With HSE12, we obtain for WPbO3 (#221) a mean atomic volume of 13 Å³ per atom.
With PET-MAD-S 1.6+D3(BJ) (machine-learned potential), we obtain for ThSrBr6 (#12) a mean atomic volume of 38 Å³ per atom.
With PBEsol, we obtain for SrAlSiN3 (P21) a mean atomic volume of 12 Å³ per atom.
With r²SCAN, we obtain for zinc-blende BeS (uniaxially strained by -2% along [110]) a mean atomic volume of 14 Å³ per atom.